First-principles data

Compound; System; Functional; Remark; Result
α-cristobalite SiO2(101) with 4.9 single silanols per nm²; "Ga atom (in C2H6GaO3; bonded to 2 C, and to 2 O of the surface) of the adsorbed product of the step O-GaMe2* + O3 → O-GaMe(CH2-OOOH)* (earlier: GaMe3 binds at O-H and loses Me as CH4), coverage 0.61 per nm²"; PBEsol ΔSCF on r2SCAN+rVV10 geometries; "its lab check passed, but had no case like this; its calibration, in a metal, may not carry over; the product may have lower forms"; Ga 2p3/2 XPS peak position on a binding-energy scale zeroed at the adsorbate-free surface's vacuum level and calibrated with one measured line 1123.16 eV
wurtzite GaN; H(i)-F(i) complex, charge state +1, total spin 1/2, approximate point group C1; HSE06; a lower, rearranged state exists; "spin population summed over all F atoms 0.09 electrons; spin population summed over all Ga atoms -0.01 electrons; spin population summed over all H atoms 0.05 electrons; spin population summed over all N atoms 0.87 electrons"